At the GGA-PBEsol level, the (100) surface of tetragonal LaCuNiGe2 in P4/nmm (8.4 Å film) shows a work function of 4.0 eV.

According to r2SCAN+rVV10, the (100) surface of tetragonal Ni2CuAl in I4/mmm (3.7 Å film) has a work function of 4.8 eV.

At the BLYP level, the (0001) surface of rhombohedral MgNi2Cu3 in R-3m (18.8 Å film) shows a work function of 3.8 eV.

At the HSE06 hybrid DFT level, the (11-20) surface of rhombohedral BaMgCu2 in R-3m (6.8 Å film) shows a work function of 2.9 eV.

According to TM, a (0001) film of MgAg3In3 (about 11 Å thick (on the ordered crystal's own axes)) has a work function of 4.1 eV.

According to GGA-PBEsol, the (100) surface of Zr4TiIn3 in I4/mmm (6.5 Å film) has a work function of 3.8 eV.

According to GGA-PBEsol, the (001) surface of monoclinic Mg4CuGa in C2/c (7.2 Å film) has a work function of 3.7 eV.

According to r2SCAN meta-GGA, the (010) surface of Cu4ZnAl in C2/m (7.0 Å film) has a work function of 4.4 eV.

At the vdW-DF-cx level, the (001) surface of orthorhombic Ru4Ni in Immm (13.1 Å film) shows a work function of 4.3 eV.

According to HSE06 hybrid DFT, the (110) surface of tetragonal Ba2Cd in I4/mmm (11.9 Å film) has a work function of 2.5 eV.

At the r2SCAN meta-GGA level, the (111) surface of Cu3Au-type PuPd3 (4.7 Å film) shows a work function of 4.0 eV.

At the MVS level, the (010) surface of monoclinic Si2CGe in C2/m (3.5 Å film) shows a work function of 5.0 eV.